Computed values

When ZrBaPI in No. 160 is calculated with r²SCAN, the E_form is -1.28 eV atom⁻¹.
When CrCu7 in Fm-3m is calculated with r2SCAN+rVV10, the magnetization M is 0.53 μB/atom.
When intermetallic PtNi₄ in No. 87 (+2.4% (001) biaxial strain) is calculated with MS2, the electronic DOS in a window of about ±0.2 eV centered on the Fermi energy is 1.068 states/eV per atom, the degree of spin polarisation around E_F is -69.37 % and the maximum spin magnetic moment on a single atom is 0.903 μB.
When ordered Rb₀.₅Na₀.₅AgTe in No. 164 is calculated with HSE (remark: doubtful: two programs disagree under PBEsol), the lattice parameter c is 9.098 Å.